Computed values

## Cd<sub>2</sub>HgZn<sub>3</sub>Te<sub>6</sub> [P3m1, trigonal], ordered P3m1 structure with 10% unlike-atom pairs
PBE results
calculated band gap E<sub>g</sub>: 0.2 eV

## MnFe<sub>2</sub>Ni<sub>9</sub> [P-3m1, trigonal], +3% biaxial strain parallel to (0001)
SevenNet-l3i5 (machine-learned potential) results
strain energy: 21.65 meV per atom
average in-plane normal stress (+ tensile, − compressive): 9.844 GPa